Calculated properties

PET-OMAD-S (machine-learned potential) gives the yttrium scandium indium nitride Y2Sc4InN7 (No. 8) (-1.5% uniaxial strain along [100]) a cell volume per atom of 12.2 Å^3/atom. MACE-MPA-0 (machine-learned potential) gives BaPd2P2 (P4/mmm) a cell volume per atom of 21.2 Å^3/atom. PBE gives TaNbC2 (P-6m2) (-2.4% biaxial strain in the (0001) plane) a cell volume per atom of 11.2 Å^3/atom. PBE gives ordered Sn0.25Si0.25Ge0.5 (No. 25) (at 1 GPa) a cell volume per atom of 25.4 Å^3/atom.